| crystal | symmetry | theory | result |
|---|---|---|---|
| Ca4PdN2 | Cmcm | r2SCAN shifted to the HSE06 gap | refractive index at 589 nm (along a) 1.99; refractive index at 589 nm (along b) 3.32; refractive index at 589 nm (along c) 4.08 |
| gamma-K₅YbMo₄O₁₆ | - | r2SCAN shifted to the HSE06 gap | refractive index at 589 nm (nearly perpendicular to the ab plane) 1.72; refractive index at 589 nm (along b) 1.73; refractive index at 589 nm (at 9° from a) 1.75 |
| Ca3SbTe | Cmce | r2SCAN+rVV10 shifted to the HSE06 gap | refractive index at 589 nm (along a) 2.84; refractive index at 589 nm (along b) 3.08; refractive index at 589 nm (along c) 3.22 |
| Li₂CaPbBr₆ | R3 | r2SCAN shifted to the HSE06 gap + spin-orbit coupling | refractive index at 589 nm (across c) 2.07; refractive index at 589 nm (along c) 2.02 |
| C₁₂H₇Br₃O | P1̄ | r2SCAN+rVV10 shifted to the HSE06 gap | refractive index at 589 nm (at 47° from b) 1.73; refractive index at 589 nm (at 37° from c) 1.87; refractive index at 589 nm (at 49° from a) 2.02 |
| LaRuH₅ | Immm | r2SCAN shifted to the HSE06 gap | refractive index at 589 nm (along a) 2.81; refractive index at 589 nm (along b) 3.15; refractive index at 589 nm (along c) 2.82 |
| C₅H₇ClN₂NiO₄ | Pna2₁ | r2SCAN+rVV10 shifted to the HSE06 gap | refractive index at 589 nm (along a) 1.82; refractive index at 589 nm (along b) 1.79; refractive index at 589 nm (along c) 1.65 |
| Li3Ti3VO8 | C2/m | r2SCAN+U shifted to the HSE06 gap | refractive index at 589 nm (at 17° from b) 1.75; refractive index at 589 nm (nearly perpendicular to the ab plane) 1.99; refractive index at 589 nm (at 17° from a) 2.27 |
| AgPdO₂ | Pmna | r2SCAN shifted to the HSE06 gap | refractive index at 589 nm (along a) 2.34; refractive index at 589 nm (along b) 1.00; refractive index at 589 nm (along c) 0.80 |
| Sb₃SBr₇ | Cm | r2SCAN+rVV10 shifted to the HSE06 gap | refractive index at 589 nm (at 17° from c) 2.49; refractive index at 589 nm (at 58° from a) 2.68; refractive index at 589 nm (along b) 2.74 |
| C₁₃H₁₄Co | Pc | r2SCAN+rVV10 shifted to the HSE06 gap | refractive index at 589 nm (at 33° from c) 1.80; refractive index at 589 nm (at 54° from a) 1.85; refractive index at 589 nm (along b) 1.94 |
| Li₂TlAgCl₆ | R3 | r2SCAN shifted to the HSE06 gap | refractive index at 589 nm (across c) 2.15; refractive index at 589 nm (along c) 2.18 |